First-principles data

DFT-PBEsol predicts that B31 RhSi (remark: not checked against measurements) has a Fermi surface area summed over both spins of 10.0 Å⁻², a mean Fermi velocity of 3.40 ×10⁵ m/s and a density of states at the Fermi level of 0.274 states/(eV atom). DFT-HSE06 gives near-interfacial V_O in an amorphous Al$_2$O$_3$/InGaZn$_4$O$_7$ bilayer, both layers amorphous (with the Fermi level at the a-InGaZn$_4$O$_7$ VBM and O$_2$ molecules as reference state, 3.0 Å into a-Al$_2$O$_3$ from interface 1, 3 aluminum neighbors) (remark: one site in one model; not checked against measurements) a formation energy (charge 0) of 6.70 eV.